DFT results

According to PET-MAD-S 1.6 (machine-learned potential), Ga2InAsSb2 in I-4m2 has a cell volume per atom of 23 Å^3/atom.

According to r²SCAN, antiperovskite Ca$_3$SnO has a calculated direct gap E$_g$,dir of 0.153 eV.